{"compound": "CaMgB8", "space_group": "No. 31", "method": "r2SCAN", "average nearest-neighbor distance around Ca (CN = 11) [angstrom]": 2.687}